- SiOCH model surface of methylated a-SiO2 (2.8 Si-CH3/nm², 1.4 OH/nm²), CF3C2H4SH adsorbed, 1.45 nm² surface unit cell: transition-state theory on rev-vdW-DF2//r2SCAN+rVV10 (remark: not checked against measurements; one patch of a glass that a learned potential made; the slab may have a lower form) Arrhenius activation energy of molecular desorption at 250 °C 0.54 eV, log10 of the molecular desorption rate constant in s⁻¹ at 150 °C 10.9, log10 of the molecular desorption rate constant in s⁻¹ at 250 °C 12.1, log10 of the molecular desorption rate constant in s⁻¹ at 350 °C 13.0
- clean (110) facet of W, trimethylaluminium adsorbed on a full inhibitor layer of aniline (bound by aniline → C6H6N* + ½ H2; 2.0 per nm²), less one molecule per cell,, 1.48 nm² surface unit cell: transition-state theory on r2SCAN+rVV10 (remark: not checked against measurements; with estimated vibrations) Arrhenius activation energy of molecular desorption at 250 °C 2.21 eV, base-10 logarithm of the Arrhenius A factor for non-dissociative desorption in s⁻¹ at 250 °C 19.3, log10 of the molecular desorption rate constant in s⁻¹ at 150 °C -7.0, log10 of the molecular desorption rate constant in s⁻¹ at 250 °C -2.0, log10 of the molecular desorption rate constant in s⁻¹ at 350 °C 1.4
- a-Si3N4 with 4.3 NH2/nm² and 4.3 NH/nm², MoO2Cl2 adsorbed on a full inhibitor layer of dichlorodimethylsilane (bound by SiMe2Cl2 + H* → SiC2H6Cl* + HCl; 2.6 per nm²), 1.16 nm² surface unit cell: transition-state theory on HSE06-D3(BJ)//r2SCAN+rVV10 (remark: not checked against measurements; one patch of a glass that a learned potential made; the slab has a lower form; with estimated vibrations) Arrhenius activation energy of molecular desorption at 400 °C 0.96 eV, log10 of the molecular desorption rate constant in s⁻¹ at 250 °C 9.5, log10 of the molecular desorption rate constant in s⁻¹ at 400 °C 11.6, log10 of the molecular desorption rate constant in s⁻¹ at 550 °C 12.9
- amorphous Al2O3 with 7.2 OH per nm², Mo(CO)6 adsorbed on a full inhibitor layer of benzenethiol (bound by PhSH + OH* → C6H5S* + H2O; 2.7 per nm²), less one molecule per cell,, 1.11 nm² cell: transition-state theory on ωB97M-V//r2SCAN+rVV10 (remark: not checked against measurements; a better pose may have been missed; one patch of a glass that a learned potential made; the slab has a lower form; with estimated vibrations) Arrhenius activation energy of molecular desorption at 250 °C 0.67 eV, log10 of the molecular desorption rate constant in s⁻¹ at 150 °C 9.5, log10 of the molecular desorption rate constant in s⁻¹ at 250 °C 11.1, log10 of the molecular desorption rate constant in s⁻¹ at 350 °C 12.1
- clean (0001) facet of Ru, HfI4 adsorbed on a full inhibitor layer of butylphosphonic acid (bound by BuPO3H2 → PC4H10O3* + ½ H2; 5.7 per nm²), 1.57 nm² surface unit cell: transition-state theory on rev-vdW-DF2//r2SCAN+rVV10 (remark: not checked against measurements; the reference layer relaxed to a lower form; with estimated vibrations) Arrhenius activation energy of molecular desorption at 250 °C 0.49 eV, log10 of the molecular desorption rate constant in s⁻¹ at 150 °C 11.9, log10 of the molecular desorption rate constant in s⁻¹ at 250 °C 13.0